Ca₄Ti₄O₁₁ (space group Pm) was studied in r2SCAN+U, where its maximum spin moment within an atomic sphere equals 0.29 μB.